We ran PBEsol on SrMgZn2H7F [Amm2] (remark: doubtful: the cell and its end members may not have kept one structure) and found that its energy of mixing from SrMgZn2F8 and SrMgZn2H8 in the Cmmm structure is -10.22 meV/atom.